We ran r2SCAN on AuBi2Pd2 (space group C2/m) and found that its total DOS at the Fermi energy calculated with SOC is 0.44 per eV per atom. We ran r2SCAN on LaN2Th (space group R-3m) and found that its total DOS at the Fermi energy calculated with SOC is 0.33 per eV per atom. When CoIrSi2Y (space group I-4m2) is calculated with r2SCAN, the total DOS at the Fermi energy calculated with SOC is 0.37 per eV per atom and the atomization energy per atom with SOC is 5.84 eV per atom. We ran r2SCAN on Co4FeHf5 (space group P4/mmm) and found that its total DOS at the Fermi energy calculated with SOC is 0.41 per eV per atom and its atomization energy per atom with SOC is 5.69 eV per atom. We ran r2SCAN on Mo2Pt3Rh3 (space group Pm) and found that its total DOS at the Fermi energy calculated with SOC is 1.12 per eV per atom. We ran r2SCAN on Hg11K3 (space group Immm) and found that its total DOS at the Fermi energy calculated with SOC is 0.33 per eV per atom. We ran r2SCAN on PdTaZr2 (space group P4/mmm) and found that its total DOS at the Fermi energy calculated with SOC is 0.81 per eV per atom. When CoSn4Bi (space group C2/c) is calculated with r2SCAN, the total DOS at the Fermi energy calculated with SOC is 0.58 per eV per atom. When Pt4Cu3Ga (space group I4/mmm) is calculated with r2SCAN, the total DOS at the Fermi energy calculated with SOC is 0.38 per eV per atom. We ran r2SCAN on AuTi2V (space group P4/mmm) and found that its total DOS at the Fermi energy calculated with SOC is 0.79 per eV per atom. When Hf2AuAl (space group P4/mmm) is calculated with r2SCAN, the total DOS at the Fermi energy calculated with SOC is 0.79 per eV per atom. We ran r2SCAN on AuIn2La6 (space group P-62m) and found that its total DOS at the Fermi energy calculated with SOC is 1.03 per eV per atom. We ran r2SCAN on AsPtSb (space group P21/c) and found that its total DOS at the Fermi energy calculated with SOC is 0.14 per eV per atom. When Au2HfMg (space group P4/mmm) is calculated with r2SCAN, the total DOS at the Fermi energy calculated with SOC is 0.48 per eV per atom. We ran r2SCAN on MgIr2Zn3 (space group Cmmm) and found that its total DOS at the Fermi energy calculated with SOC is 0.26 per eV per atom and its atomization energy per atom with SOC is 3.39 eV per atom. We ran r2SCAN on Al2IrPdSr (space group P4/nmm) and found that its total DOS at the Fermi energy calculated with SOC is 0.47 per eV per atom. When AuIn (space group P63/mmc) is calculated with r2SCAN, the total DOS at the Fermi energy calculated with SOC is 0.42 per eV per atom. We ran r2SCAN on AuLa2Pd3Sb4 (space group P-4m2) and found that its total DOS at the Fermi energy calculated with SOC is 0.33 per eV per atom. When CuAu3Al (space group Cmcm) is calculated with r2SCAN, the total DOS at the Fermi energy calculated with SOC is 0.27 per eV per atom. When AsBiHfZr (space group P-6m2) is calculated with r2SCAN, the total DOS at the Fermi energy calculated with SOC is 0.24 per eV per atom. We ran r2SCAN on IrRh2Sc3 (space group P-3m1) and found that its total DOS at the Fermi energy calculated with SOC is 0.28 per eV per atom and its atomization energy per atom with SOC is 5.91 eV per atom. When LaSn2 (space group Cmcm) is calculated with r2SCAN, the total DOS at the Fermi energy calculated with SOC is 0.55 per eV per atom. When BiAs3 (space group Pmm2) is calculated with r2SCAN+rVV10, the total DOS at the Fermi energy calculated with SOC is 0.10 per eV per atom. We ran r2SCAN on PdRhSnY (space group F-43m) and found that its total DOS at the Fermi energy calculated with SOC is 0.59 per eV per atom.